Computed values

Task: estimate the phonons alone in r²SCAN, at 300 K result for Dy2MgSi2 (space group P4/mbm).
Answer: electron MFP at 300 K from r²SCAN 9.6 nm

Task: estimate the phonons alone in r²SCAN, at 300 K result for Ti2NbB6 (space group P6/mmm).
Answer: electron MFP at 300 K from r²SCAN 18.7 nm

Task: estimate the phonons alone in r²SCAN, at 300 K result for ZrSc7O4 (space group R3m).
Answer: electron MFP at 300 K from r²SCAN 3.8 nm

Q: What does phonons alone in r²SCAN, at 300 K give for BaPt3Si (space group P4mm)?
A: The electron MFP at 300 K from r²SCAN is 27.7 nm.

Q: What does phonons alone in r²SCAN, at 300 K give for Y5RhAu9 (space group Cm)?
A: The electron MFP at 300 K from r²SCAN is 10.2 nm.

Q: What does phonons alone in r²SCAN, at 300 K give for Al4Ga2CoCa (space group P4/mmm)?
A: The electron MFP at 300 K from r²SCAN is 10.5 nm.

Q: What does phonons alone in r²SCAN, at 300 K give for BeOs3VB7 (space group P63mc)?
A: The electron MFP at 300 K from r²SCAN is 8.8 nm.

Task: estimate the phonons alone in r²SCAN, at 300 K result for Hg4MgEr3 (space group Im-3m).
Answer: electron MFP at 300 K from r²SCAN 8.4 nm

Task: estimate the phonons alone in r²SCAN, at 300 K result for Ga4CuSc (space group I4/mmm).
Answer: electron MFP at 300 K from r²SCAN 10.4 nm

Q: What does phonons alone in r²SCAN, at 300 K give for Hf2Si3 (space group Pmmn)?
A: The electron MFP at 300 K from r²SCAN is 10.1 nm.

Q: What does phonons alone in r²SCAN, at 300 K give for TlAg6Se (space group Cmcm)?
A: The electron MFP at 300 K from r²SCAN is 20.5 nm.

Q: What does phonons alone in r²SCAN, at 300 K give for BeTiB (space group P63/mmc)?
A: The electron MFP at 300 K from r²SCAN is 6.7 nm.

Task: estimate the phonons alone in r²SCAN, at 300 K result for Ir6Sn5Bi (space group P-62m).
Answer: electron MFP at 300 K from r²SCAN 11.0 nm

Q: What does phonons alone in r²SCAN, at 300 K give for HfTa2Nb5 (space group P4/mmm)?
A: The electron MFP at 300 K from r²SCAN is 1.3 nm.

Task: estimate the phonons alone in r²SCAN, at 300 K result for BiSc6Se5 (space group C2/m).
Answer: electron MFP at 300 K from r²SCAN 2.5 nm

Q: What does phonons alone in r²SCAN, at 300 K give for ThB4 (space group P4/mbm)?
A: The electron MFP at 300 K from r²SCAN is 16.1 nm.

Q: What does phonons alone in r²SCAN, at 300 K give for Al2Zn2CaGe2 (space group P-3m1)?
A: The electron MFP at 300 K from r²SCAN is 12.2 nm.

Q: What does phonons alone in r²SCAN, at 300 K give for Lu3GeSe2 (space group Immm)?
A: The electron MFP at 300 K from r²SCAN is 11.8 nm.

Q: What does phonons alone in r²SCAN, at 300 K give for Zn6Cu5Pd (space group P-3m1)?
A: The electron MFP at 300 K from r²SCAN is 13.4 nm.

Q: What does phonons alone in r²SCAN, at 300 K give for Ni2Be2Si (space group P3m1)?
A: The electron MFP at 300 K from r²SCAN is 9.5 nm.

Q: What does phonons alone in r²SCAN, at 300 K give for FeN4 (space group P-1)?
A: The electron MFP at 300 K from r²SCAN is 14.1 nm.

Q: What does phonons alone in r²SCAN, at 300 K give for Pb2Ag5O6 (space group P-31m)?
A: The electron MFP at 300 K from r²SCAN is 10.4 nm.

Task: estimate the phonons alone in r²SCAN, at 300 K result for Ti6C5 (space group C2/m).
Answer: electron MFP at 300 K from r²SCAN 12.2 nm

Task: estimate the phonons alone in r²SCAN, at 300 K result for Zr2ScB4C (space group P63/mmc).
Answer: electron MFP at 300 K from r²SCAN 15.5 nm

Q: What does phonons alone in r²SCAN, at 300 K give for Al2Zn2Ca (space group I4/mmm)?
A: The electron MFP at 300 K from r²SCAN is 14.7 nm.

Task: estimate the phonons alone in r²SCAN, at 300 K result for Cu4Pd5Sm (space group Cmmm).
Answer: electron MFP at 300 K from r²SCAN 20.8 nm

Task: estimate the phonons alone in r²SCAN, at 300 K result for MoZrGe (space group Cmce).
Answer: electron MFP at 300 K from r²SCAN 3.7 nm

Task: estimate the phonons alone in r²SCAN, at 300 K result for BeZr4SiB6 (space group Pmm2).
Answer: electron MFP at 300 K from r²SCAN 27.6 nm

Q: What does phonons alone in r²SCAN, at 300 K give for In2CdMg (space group P4/mmm)?
A: The electron MFP at 300 K from r²SCAN is 10.8 nm.

Task: estimate the phonons alone in r²SCAN, at 300 K result for Zr2B2N (space group R-3m).
Answer: electron MFP at 300 K from r²SCAN 10.1 nm

Task: estimate the phonons alone in r²SCAN, at 300 K result for ZrSc3N4 (space group Pm-3m).
Answer: electron MFP at 300 K from r²SCAN 16.4 nm

Q: What does phonons alone in r²SCAN, at 300 K give for ZrScN2 (space group R-3m)?
A: The electron MFP at 300 K from r²SCAN is 8.1 nm.